Crystal; Symmetry; Method; Polycrystalline shear modulus in the Voigt-Reuss-Hill approximation [GPa]; Young's modulus (Voigt–Reuss–Hill average) [GPa]; C11 [GPa]; C12 [GPa]; C13 [GPa]; C33 [GPa]
ZnRbK3As2; R3m; SevenNet-0 (machine-learned potential); 6.42; 16.65; 23.73; 10.20; 7.24; 26.82